Simulation summary

tetragonal Ga5Co2Hf (100) surface (space group #139), 9.8-Å-thick slab
functional: DFT (r2SCAN)
work function: 4.49 eV